DFT results

PBEsol predicts that Y$_2$ScInN$_4$ [C2/m] (uniaxial [001] strain of -2.4%) (remark: without LO-TO splitting) has a top zone-centre optical mode of 580 cm-1.